amorphous SiO2 with 4.1 OH per nm², gain peak (mostly the O-H stretch of OH bonded to Si; the lower in wavenumber of 2 such) in the infrared difference spectrum (after less before, reacting groups only, field normal to the surface, 20 cm-1 line width) of the step O-H* + O-Ru(C5H5)* → (O)2Ru* + CpH (earlier: RuCp2 binds at O-H and loses Cp as CpH), 1.5 nm² cell by r2SCAN+rVV10 (remark: not checked against measurements; one small patch, and a learned potential made the glass; the product may have lower forms) -> increase in IIR per cell, reported as one line of the same peak amplitude 11 km/mol
H/Si(001)-(2×1) (fully covered apart from the reacting sites), gain peak (mostly the symmetric Si-H stretch of SiH3 bonded to Ge) in the infrared difference spectrum (after less before, reacting groups only, field normal to the surface, 20 cm-1 line width) of the step SiH4(g) → SiH3* + H* (at the two atoms of one dimer (bare Si and bare Ge)), cell covering 2.4 square nanometres by r2SCAN+rVV10 (remark: not checked against measurements; the product may have lower forms) -> increase in IIR per cell, reported as one line of the same peak amplitude 26 km/mol
β-Si3N4(10-10) with 4.5 NH2 and 4.5 NH per nm², gain peak (mostly the symmetric N-H stretch of hydrogen-bonded NH2 bonded to Si) in the infrared difference spectrum (after less before, reacting groups only, field normal to the surface, 20 cm-1 line width) of the step N-H* + SiMe3(NMe2) → N-SiMe3* + HNMe2, 1.3 nm² cell by r2SCAN+rVV10 (remark: not checked against measurements; the product may have lower forms) -> increase in IIR per cell, reported as one line of the same peak amplitude 1.4 km/mol
hydroxylated α-Al2O3(0001), with 15.3 bridging OH per nm², gain peak (mostly the scissor of CH2 bonded to C and Si) in the infrared difference spectrum (after less before, reacting groups only, field normal to the surface, 20 cm-1 line width) of the step O-H* + Si(nPr)Cl3 → O-Si(nPr)Cl2* + HCl, 1.4 nm² cell by r2SCAN+rVV10 (remark: not checked against measurements; the product may have lower forms) -> increase in IIR per cell, reported as one line of the same peak amplitude 1.3 km/mol